Simulation summary

Task: estimate the r2SCAN result for AlNb₂C MAX phase.
Answer: volume 14.6 Å^3/atom

In experiments on ZnO (Fm-3m), the density is 6.91 g/cm³ (rock salt). In experiments on ZnO (P63mc), the cohesive energy is 3.78 eV per atom (heats of formation).
Q: What does r2SCAN give for B1 zinc oxide?
A: The theoretical density is 6.96 g/cm³, the E_compound − E_competing phases is 103 meV atom⁻¹ and the cohesive energy per atom is 3.69 eV atom⁻¹.

Task: estimate the HSE06 result for cubic CuKSe₄ (space group P2₁3).
Answer: calculated band gap Eg 2.16 eV

Q: What does r2SCAN give for a rhombohedral SnZrO₃(213̄1) slab (space group R3m)?
A: The specific surface energy is 0.91 J/m^2.